Calculated properties

[RPBE on r2SCAN geometries] Na at an Ti site in a-Ti38B25N37, mean over sites (remark: not checked against measurements; a learned potential made the glass; some hops don't start from their lowest state; only 1 site gave a value; sites were chosen for an easy hop of the host's atom): binding energy to a neighboring Ti vacancy (positive = attractive) = 0.06 eV, energy barrier for hopping into an adjacent Ti vacancy = 0.15 eV, activation energy offset from titanium self-diffusion by vacancy hopping (migration energy difference minus vacancy binding energy) = -1.42 eV
[RPBE on r2SCAN geometries] La on Ti's site in amorphous Ti35Al15N50, mean over sites (remark: not checked against measurements; a learned potential made the glass; only 1 site gave a value; sites were chosen for an easy hop of the host's atom): binding energy to a neighboring Ti vacancy (positive = attractive) = 1.71 eV, energy barrier for hopping into an adjacent Ti vacancy = 0.43 eV
[RPBE on r2SCAN geometries] Ga at an Ti site in a-Ti42Si8N50, mean over sites (remark: not checked against measurements; a learned potential made the glass; only 2 sites gave a value; sites were chosen for an easy hop of the host's atom): binding energy to a neighboring Ti vacancy (positive = attractive) = 0.12 eV
[r²SCAN] Ir at an Ti site in a-Ti42C17N41, mean over sites (remark: not checked against measurements; a learned potential made the glass; only 2 sites gave a value; sites were chosen for an easy hop of the host's atom): binding energy to a neighboring Ti vacancy (positive = attractive) = -0.75 eV, activation energy offset from titanium self-diffusion by vacancy hopping (migration energy difference minus vacancy binding energy) = 0.13 eV
[PBEsol on r2SCAN geometries] Ga at an Ti site in a-TiN, mean over sites (remark: not checked against measurements; a learned potential made the glass; sites were chosen for an easy hop of the host's atom): binding energy to a neighboring Ti vacancy (positive = attractive) = 0.19 eV, energy barrier for hopping into an adjacent Ti vacancy = 0.34 eV, activation energy offset from titanium self-diffusion by vacancy hopping (migration energy difference minus vacancy binding energy) = -1.24 eV
[PBEsol on r2SCAN geometries] Y at an Ti site in a-Ti38B25N37, mean over sites (remark: not checked against measurements; a learned potential made the glass; only 2 sites gave a value; sites were chosen for an easy hop of the host's atom): binding energy to a neighboring Ti vacancy (positive = attractive) = 0.72 eV, activation energy offset from titanium self-diffusion by vacancy hopping (migration energy difference minus vacancy binding energy) = -1.54 eV
[RPBE on r2SCAN geometries] Cu at an Ti site in a-Ti42C17N41, mean over sites (remark: not checked against measurements; a learned potential made the glass; some hops differ from the host atom's; only 2 sites gave a value; sites were chosen for an easy hop of the host's atom): binding energy to a neighboring Ti vacancy (positive = attractive) = 0.34 eV
[r²SCAN] Sn on Ti's site in amorphous Ti35Al15N50, mean over sites (remark: not checked against measurements; a learned potential made the glass; some hops don't start from their lowest state; some hops differ from the host atom's; only 1 site gave a value; sites were chosen for an easy hop of the host's atom): binding energy to a neighboring Ti vacancy (positive = attractive) = 0.86 eV, activation energy offset from titanium self-diffusion by vacancy hopping (migration energy difference minus vacancy binding energy) = -0.92 eV
[r²SCAN] Hf at an Ti site in a-Ru50Ti50, mean over sites (remark: not checked against measurements; a learned potential made the glass; some hops don't start from their lowest state; only 1 site gave a value; sites were chosen for an easy hop of the host's atom): binding energy to a neighboring Ti vacancy (positive = attractive) = -0.05 eV, energy barrier for hopping into an adjacent Ti vacancy = 0.50 eV
[r²SCAN] V at an Ti site in a-Ti35Al15N50, mean over sites (remark: not checked against measurements; a learned potential made the glass; only 2 sites gave a value; sites were chosen for an easy hop of the host's atom): binding energy to a neighboring Ti vacancy (positive = attractive) = -0.10 eV, activation energy offset from titanium self-diffusion by vacancy hopping (migration energy difference minus vacancy binding energy) = 0.17 eV